Simulation summary

Calculations on Li2OsNbO6 (R3) with HSE06 yield a formation energy of -2.0 eV per atom.
With r²SCAN+U, we obtain for Li2LaNiO4 (I-42m) a formation energy of -2.2 eV per atom.
Calculations on CuGeSiO5 (Imm2) with r²SCAN yield a formation energy of -1.9 eV per atom.
With r²SCAN, we obtain for NaFeS2 (Cmce) a formation energy of -0.9 eV per atom.
With r²SCAN+U, we obtain for CdCrF6 (R-3) a formation energy of -2.6 eV per atom.
Calculations on Cs5GdTe4 (I-4) with PBE yield a formation energy of -1.1 eV per atom.
With r²SCAN, we obtain for LiHfPtZn (F-43m) a formation energy of -0.6 eV per atom.
With r²SCAN, we obtain for ZrNb3O6 (R-3) a formation energy of -2.9 eV per atom.
Calculations on GdAu4In (F-43m) with PBE yield a formation energy of -0.5 eV per atom.
With PBEsol, we obtain for VAs (vanadium arsenide) (P63/mmc) a formation energy of -0.5 eV per atom.
With r²SCAN, we obtain for Rb3Fe4F13 (I4/mmm) a formation energy of -2.7 eV per atom.
Calculations on KCdBi (P4/nmm) with r²SCAN+rVV10 yield a formation energy of -0.4 eV per atom.
Calculations on wurtzite manganese(II) oxide (P63mc) with r²SCANh yield a formation energy of -2.0 eV per atom. Experimentally, MnO (cubic, Fm-3m) has a formation enthalpy of -385.1 kJ/mol (298 K).
With r²SCAN+U, we obtain for CoAs2O4 (P21) a formation energy of -1.4 eV per atom.
With r²SCAN, we obtain for KCuZrTe3 (Cmcm) a formation energy of -1.0 eV per atom.
Calculations on Ba2CoRuO6 (P-3m1) with r²SCAN+U yield a formation energy of -2.1 eV per atom.
With r²SCAN+D4, we obtain for (POCl3)(Cl2) (P21/m) a formation energy of -0.9 eV per atom.
Calculations on Cs3(N3)Se (P-421m) with r²SCAN yield a formation energy of -0.6 eV per atom.
Calculations on UO3 (uranium trioxide) (Pm-3m) with r²SCAN yield a formation energy of -3.2 eV per atom. In the lab, it shows a formation enthalpy of -1209 kJ/mol, or -3.133 eV/atom (δ, 298.15 K).
With HSE06, we obtain for corundum-type Mg4Ta2O9 a formation energy of -2.9 eV per atom.
Calculations on Mn2CrI6 (P21/c) with r²SCAN+U+rVV10 yield a formation energy of -0.7 eV per atom.
With r²SCAN, we obtain for CaFe2Se4 (I422) a formation energy of -0.9 eV per atom.
Calculations on K2ZrSiO5 (P63/mmc) with r²SCAN yield a formation energy of -3.0 eV per atom.
With r²SCAN, we obtain for BaLaFe7 (R-3m) a formation energy of 0.4 eV per atom.